compound	case	method	remark	result
MoF6 on B/Mo(110) at an B precoverage of 23.2 atoms/nm²	slab area 1.12 × 10⁻¹⁴ cm² per cell	rev-vdW-DF2	this method missed its lab check on clean surfaces	adsorption energy (negative if bound) -0.83 eV; change in adsorption energy from the clean surface (positive if weaker) 1.76 eV
Ti(OiPr)4 adsorbed on bare Si0.5Ge0.5(100), with buckled dimers (p(2×2))	molecular adsorption, coverage 0.41 nm⁻²	ωB97M-V//r²SCAN+rVV10	the same calculation in r2SCAN+rVV10 missed its lab check; one random arrangement of the alloy	adsorption energy (negative if bound) -2.93 eV
PF3 adsorbed on the Al(CH3)-precovered (4.0 nm⁻²), Al/Rh-terminated RhAl(110) surface	slab area 1.01 × 10⁻¹⁴ cm² per cell	rev-vdW-DF2	this method missed its lab check on clean surfaces	adsorption energy (negative if bound) -1.78 eV; change in adsorption energy from the clean surface (positive if weaker) -0.04 eV
HfCp(NMe2)3 adsorbed on amorphous HfO2 with 6.7 F per nm²	molecular adsorption, coverage 0.84 nm⁻²	RPBE-D3//r²SCAN+rVV10	not checked against measurements; one small patch, and a learned potential made the glass; the surface is metastable, as it has a lower form	adsorption energy (negative if bound) -1.73 eV
WOCl4 adsorbed on TiN(111), with a full layer of NH in the places of the next N	coverage 1.08 per nm², intact	vdW-DF2	not checked against measurements; an idealized termination	adsorption energy (negative if bound) -1.83 eV
HNMe2 adsorbed on AlN(10-10), with one NH2 on each top Al and one H on each top N	coverage 1.08 per nm², intact	rev-vdW-DF2//r²SCAN+rVV10	not checked against measurements	adsorption energy (negative if bound) -0.47 eV
atomic I on PF3-precovered (2.6 nm⁻²) Ni/Si-terminated NiSi(111)	slab area 1.16 × 10⁻¹⁴ cm² per cell	rev-vdW-DF2	this method missed its lab check on clean surfaces	adsorption energy (negative if bound) -2.77 eV; change in adsorption energy from the clean surface (positive if weaker) 0.03 eV
EtSH adsorbed on bare TaC(100)	coverage 0.78 per nm², intact	rev-vdW-DF2	the same calculation in r2SCAN+rVV10 missed its lab check	adsorption energy (negative if bound) -1.02 eV
SiCl2 adsorbed on Ni-terminated δ-Ni2Si(100) (axes b < a < c) precovered with 13.4 Si per nm²	1.05 nm² cell	rev-vdW-DF2	this method missed its lab check on clean surfaces; the surface itself rearranges; the layer rearranges into a higher form than its reference, and a lower one may exist	adsorption energy (negative if bound) -2.41 eV; change in adsorption energy from the clean surface (positive if weaker) 0.29 eV
Si2Cl6 adsorbed on fluorinated rutile TiO2(110) with 5.2 terminal and 5.2 bridging F per nm²	molecular adsorption, coverage 0.87 nm⁻²	HSE06-D3//r²SCAN+rVV10	not checked against measurements; depends on the slab's thickness; the surface is metastable, as it has a lower form; at best metastable, as a reacted form is lower in r2SCAN+rVV10	adsorption energy (negative if bound) -0.74 eV
Al(CH3)2Cl adsorbed on Al-terminated Al3Ti(110) precovered with 3.6 CH3CH(CH3)O per nm²	1.4 nm² cell	rev-vdW-DF2	this method missed its lab check on clean surfaces; the layer rearranges into a higher form than its reference, and a lower one may exist; an adsorbed state may be short-lived	adsorption energy (negative if bound) -0.94 eV
Si2H6* on Rh(211) at an acac precoverage of 1.7 nm⁻²	1.78 nm² cell, acac: acetylacetonate	optB88-vdW//rev-vdW-DF2	the same calculation in rev-vdW-DF2 missed its lab check on clean surfaces; it may split as it lands	adsorption energy (negative if bound) -0.46 eV
(CH3)2NNH2 adsorbed on Ru(0001) precovered with 1.3 dmpd per nm²	1.59 nm² cell, dmpd: 2,4-dimethylpentadienyl	r²SCAN+rVV10//rev-vdW-DF2	the same calculation in rev-vdW-DF2 missed its lab check on clean surfaces	adsorption energy (negative if bound) -1.69 eV
CO2 on the (101) face of Al/Cu-terminated θ-CuAl2	-	rev-vdW-DF2	this method missed its lab check	adsorption energy (negative if bound) -0.74 eV; formation energy (against H2O(g), CH4(g) and H2(g)) 1.24 eV
NiCp(NO) adsorbed on Al/Ni-terminated NiAl(110) precovered with 4.3 C2H5 per nm²	slab area 0.94 × 10⁻¹⁴ cm² per cell	r²SCAN+rVV10//rev-vdW-DF2	the same calculation in rev-vdW-DF2 missed its lab check on clean surfaces; the layer rearranges into a higher form than its reference, and a lower one may exist	adsorption energy (negative if bound) -2.47 eV; change in adsorption energy from the clean surface (positive if weaker) 0.04 eV
Zr(NMe2)4 adsorbed on bare In0.5Ga0.5As(110)	molecular adsorption, coverage 0.51 nm⁻²	rev-vdW-DF2//r²SCAN+rVV10	the same calculation in r2SCAN+rVV10 missed its lab check; the alloy is an ordered stand-in	adsorption energy (negative if bound) -1.61 eV